LC-ωPBE-D3(BJ)/SMD//B3LYP-D4 gives the aqueous-phase reaction between H2O and SiH(OH)(SiH3)2 forming Si(OH)2(SiH3)2 and H2 (1 molar in pure water, molecules treated as undissociated, explicit solvent omitted) (remark: checked against only a few measurements) a Gibbs free energy of reaction at 25 °C of -69.2 kJ mol⁻¹.
r2SCAN-D4/SMD//B3LYP-D4 predicts that the aqueous reaction Si(OH)2(OSiH3)(CH=CH2) + H3PO4 → Si(OH)2(CH=CH2)(OP(O)(OH)2) + SiH3(OH) (1 molar in pure water, molecules treated as undissociated, explicit solvent omitted) (remark: checked against only a few measurements) has a Gibbs free energy of reaction at 25 °C of 9.9 kJ mol⁻¹.
DLPNO-CCSD(T)/CBS//B3LYP-D4 plus ωB97M-V/SMD solvation predicts that the aqueous-phase reaction between H2O2 and Ge(OH)(SiH3)3 forming H2O and Ge(OH)(SiH3)2(OSiH3) (1 molar in pure water, molecules treated as undissociated, explicit solvent omitted) (remark: checked against only a few measurements) has a Gibbs free energy of reaction at 25 °C of -446.9 kJ mol⁻¹.
DLPNO-CCSD(T)/CBS//B3LYP-D4 plus ωB97M-V/SMD solvation gives the aqueous-phase reaction between H2O2 and SiH(OH)2(GeH3) forming H2O and SiH(OH)2(OGeH3) (1 molar in pure water, molecules treated as undissociated, explicit solvent omitted) (remark: checked against only a few measurements) a Gibbs free energy of reaction at 25 °C of -481.9 kJ mol⁻¹.
PBE0-D3(BJ)/SMD//B3LYP-D4 gives the reaction Si(NH2)2(NHSiH3)2 + H3PO4 → SiH3(NH2) + Si(NH2)2(NHSiH3)(OP(O)(OH)2) in water (1 molar in pure water, molecules treated as undissociated, explicit solvent omitted) (remark: checked against only a few measurements) a Gibbs free energy of reaction at 25 °C of -67.9 kJ mol⁻¹.
PBE0-D3(BJ)/SMD//B3LYP-D4 predicts that the aqueous-phase reaction between NH3 and SiH2(GeH3)2 forming SiH2(NH2)(GeH3) and GeH4 (1 molar in pure water, molecules treated as undissociated, explicit solvent omitted) (remark: checked against only a few measurements) has a Gibbs free energy of reaction at 25 °C of -7.1 kJ mol⁻¹.
ωB97M-V/C-PCM//B3LYP-D4 predicts that the aqueous reaction HOOCCOOH + Sn(OH)3(OSn(OH)3) → Sn(OH)3(OC(O)(C(O)(OH))) + Sn(OH)4 (1 molar in pure water, molecules treated as undissociated, explicit solvent omitted) (remark: checked against only a few measurements) has a Gibbs free energy of reaction at 25 °C of -12.0 kJ mol⁻¹.
PBE0-D3(BJ)/SMD//B3LYP-D4 predicts that the aqueous reaction SiF(NH2)2(NHSiH3) + H3PO4 → SiH3(NH2) + SiF(NH2)2(OP(O)(OH)2) (undissociated molecules at 1 mol/L in pure water, no explicit solvent) (remark: checked against only a few measurements) has a Gibbs free energy of reaction at 25 °C of -42.3 kJ mol⁻¹.
ωB97M-V/SMD//B3LYP-D4 predicts that the aqueous-phase reaction between HF and Si(OH)2(OSiH3)2 forming SiH3(OH) and SiF(OH)2(OSiH3) (1 molar in pure water, molecules treated as undissociated, explicit solvent omitted) (remark: checked against only a few measurements; the continuum hydrates HF too weakly) has a Gibbs free energy of reaction at 25 °C of -26.8 kJ mol⁻¹ and a reaction electronic energy of -21.8 kJ mol⁻¹.
PBE0-D3(BJ)/SMD//B3LYP-D4 gives the aqueous-phase reaction between H2O and Si(OH)3(NHSiH3) forming SiH3(NH2) and Si(OH)4 (1 molar in pure water, molecules treated as undissociated, explicit solvent omitted) (remark: checked against only a few measurements) a Gibbs free energy of reaction at 25 °C of -35.2 kJ mol⁻¹.
ωB97M-V/C-PCM//B3LYP-D4 gives the aqueous reaction H2SO4 + Sn(OH)2(CH3)(OSn(OH)2(CH3)) → Sn(OH)3(CH3) + Sn(OH)2(CH3)(OS(O)2(OH)) (1 molar in pure water, molecules treated as undissociated, explicit solvent omitted) (remark: checked against only a few measurements) a Gibbs free energy of reaction at 25 °C of -13.7 kJ mol⁻¹.
LC-ωPBE-D3(BJ)/SMD//B3LYP-D4 gives the aqueous-phase reaction between HCl and InCl2(NH2)(H2O) forming NH3 and InCl3(H2O) (1 molar in pure water, molecules treated as undissociated, explicit solvent omitted) (remark: checked against only a few measurements) a Gibbs free energy of reaction at 25 °C of -31.1 kJ mol⁻¹.
r2SCAN-D4/SMD//B3LYP-D4 predicts that the aqueous reaction H2O + Si(OH)3(OB(OH)2) → B(OH)3 + Si(OH)4 (undissociated molecules at 1 mol/L in pure water, no explicit solvent) (remark: checked against only a few measurements) has a Gibbs free energy of reaction at 25 °C of -11.2 kJ mol⁻¹.
LC-ωPBE-D3(BJ)/SMD//B3LYP-D4 predicts that the aqueous-phase reaction between SiH(OH)(NH2)(SiH3) and H2O2 forming Si(OH)2(NH2)(SiH3) and H2O (1 molar in pure water, molecules treated as undissociated, explicit solvent omitted) (remark: checked against only a few measurements) has a Gibbs free energy of reaction at 25 °C of -443.6 kJ mol⁻¹.
r2SCAN-D4/SMD//B3LYP-D4 gives the aqueous-phase reaction between NH2OH and Ge(OH)2(SiH3)2 forming Ge(OH)2(ONH2)(SiH3) and SiH4 (1 molar in pure water, molecules treated as undissociated, explicit solvent omitted) (remark: checked against only a few measurements) a Gibbs free energy of reaction at 25 °C of -33.5 kJ mol⁻¹.
DLPNO-CCSD(T)/CBS//B3LYP-D4 plus ωB97M-V/SMD solvation gives the aqueous reaction H2O + SiH(OSiH3)3 → SiH3(OH) + SiH(OH)(OSiH3)2 (undissociated molecules at 1 mol/L in pure water, no explicit solvent) (remark: checked against only a few measurements) a Gibbs free energy of reaction at 25 °C of 9.2 kJ mol⁻¹.
ωB97M-V/C-PCM//B3LYP-D4 gives the aqueous-phase reaction between SiH(NH2)3 and H2O forming Si(OH)(NH2)3 and H2 (1 molar in pure water, molecules treated as undissociated, explicit solvent omitted) (remark: checked against only a few measurements) a Gibbs free energy of reaction at 25 °C of -95.7 kJ mol⁻¹.
ωB97M-V/C-PCM//B3LYP-D4 gives the aqueous-phase reaction between HF and Si(OH)(GeH3)3 forming SiF(OH)(GeH3)2 and GeH4 (1 molar in pure water, molecules treated as undissociated, explicit solvent omitted) (remark: checked against only a few measurements) a Gibbs free energy of reaction at 25 °C of -119.8 kJ mol⁻¹.
DLPNO-CCSD(T)/CBS//B3LYP-D4 plus ωB97M-V/SMD solvation predicts that the aqueous-phase reaction between HF and GeH(OH)3 forming H2 and GeF(OH)3 (1 molar in pure water, molecules treated as undissociated, explicit solvent omitted) (remark: checked against only a few measurements; the continuum hydrates HF too weakly) has a Gibbs free energy of reaction at 25 °C of -32.6 kJ mol⁻¹.
r2SCAN-D4/SMD//B3LYP-D4 predicts that the aqueous-phase reaction between H2O2 and Si(OH)3(SnH3) forming H2O and Si(OH)3(OSnH3) (1 molar in pure water, molecules treated as undissociated, explicit solvent omitted) (remark: checked against only a few measurements) has a Gibbs free energy of reaction at 25 °C of -462.3 kJ mol⁻¹.
LC-ωPBE-D3(BJ)/SMD//B3LYP-D4 predicts that the aqueous reaction CH3COOH + Al(OH)2(OAl(OH)2(H2O))(H2O) → Al(OH)2(OC(O)(CH3))(H2O) + Al(OH)3(H2O) (1 molar in pure water, molecules treated as undissociated, explicit solvent omitted) (remark: checked against only a few measurements) has a Gibbs free energy of reaction at 25 °C of 30.0 kJ mol⁻¹.
PBE0-D3(BJ)/SMD//B3LYP-D4 gives the aqueous-phase reaction between HF and SiH(GeH3)2(SiH3) forming SiHF(GeH3)2 and SiH4 (1 molar in pure water, molecules treated as undissociated, explicit solvent omitted) (remark: checked against only a few measurements; the continuum hydrates HF too weakly) a Gibbs free energy of reaction at 25 °C of -72.3 kJ mol⁻¹.
PBE0-D3(BJ)/SMD//B3LYP-D4 predicts that the aqueous-phase reaction between Si(OH)(NH2)2(NHSiH3) and H2O forming SiH3(NH2) and Si(OH)2(NH2)2 (1 molar in pure water, molecules treated as undissociated, explicit solvent omitted) (remark: checked against only a few measurements) has a Gibbs free energy of reaction at 25 °C of -37.1 kJ mol⁻¹.
LC-ωPBE-D3(BJ)/SMD//B3LYP-D4 predicts that the aqueous-phase reaction between H2O2 and GaCl2(NH2)(H2O) forming GaCl2(ONH2)(H2O) and H2O (1 molar in pure water, molecules treated as undissociated, explicit solvent omitted) (remark: checked against only a few measurements) has a Gibbs free energy of reaction at 25 °C of -77.8 kJ mol⁻¹.
DLPNO-CCSD(T)/CBS//B3LYP-D4 plus ωB97M-V/SMD solvation gives the aqueous reaction Si(CH3)(OSiH3)3 + NH2OH → CH4 + Si(ONH2)(OSiH3)3 (undissociated molecules at 1 mol/L in pure water, no explicit solvent) (remark: checked against only a few measurements) a Gibbs free energy of reaction at 25 °C of -85.9 kJ mol⁻¹.
ωB97M-V/C-PCM//B3LYP-D4 gives the aqueous reaction Si(CH3)3(OSi(OH)3) + HF → SiF(CH3)3 + Si(OH)4 (undissociated molecules at 1 mol/L in pure water, no explicit solvent) (remark: checked against only a few measurements) a Gibbs free energy of reaction at 25 °C of -35.7 kJ mol⁻¹.
ωB97M-V/SMD//B3LYP-D4 gives the aqueous reaction H3PO4 + Zr(OH)3(OSi(OH)3) → Si(OH)3(OP(O)(OH)2) + Zr(OH)4 (1 molar in pure water, molecules treated as undissociated, explicit solvent omitted) (remark: checked against only a few measurements) a Gibbs free energy of reaction at 25 °C of 20.1 kJ mol⁻¹ and a reaction electronic energy of 21.8 kJ mol⁻¹.
r2SCAN-D4/SMD//B3LYP-D4 gives the aqueous-phase reaction between H2O2 and SiH(OH)(GeH3)(SiH3) forming H2O and Si(OH)2(GeH3)(SiH3) (1 molar in pure water, molecules treated as undissociated, explicit solvent omitted) (remark: checked against only a few measurements) a Gibbs free energy of reaction at 25 °C of -427.9 kJ mol⁻¹.
ωB97M-V/C-PCM//B3LYP-D4 gives the aqueous-phase reaction between HF and Ga(OH)2(NH2)(H2O) forming NH3 and GaF(OH)2(H2O) (1 molar in pure water, molecules treated as undissociated, explicit solvent omitted) (remark: checked against only a few measurements) a Gibbs free energy of reaction at 25 °C of -1.0 kJ mol⁻¹.
DLPNO-CCSD(T)/CBS//B3LYP-D4 plus ωB97M-V/SMD solvation predicts that the aqueous reaction CH3C(O)OOH + SiH(SiH3)2(OSiH3) → CH3COOH + SiH(SiH3)(OSiH3)2 (undissociated molecules at 1 mol/L in pure water, no explicit solvent) (remark: checked against only a few measurements) has a Gibbs free energy of reaction at 25 °C of -537.8 kJ mol⁻¹.
ωB97M-V/SMD//B3LYP-D4 gives the aqueous-phase reaction between HF and SiH(NH2)2(SiH3) forming SiHF(NH2)2 and SiH4 (1 molar in pure water, molecules treated as undissociated, explicit solvent omitted) (remark: checked against only a few measurements; the continuum hydrates HF too weakly) a Gibbs free energy of reaction at 25 °C of -168.8 kJ mol⁻¹ and a reaction electronic energy of -163.7 kJ mol⁻¹.
ωB97M-V/C-PCM//B3LYP-D4 gives the aqueous reaction HCl + Si(OH)(NHSiH3)3 → SiH3(NH2) + SiCl(OH)(NHSiH3)2 (undissociated molecules at 1 mol/L in pure water, no explicit solvent) (remark: checked against only a few measurements) a Gibbs free energy of reaction at 25 °C of -29.5 kJ mol⁻¹.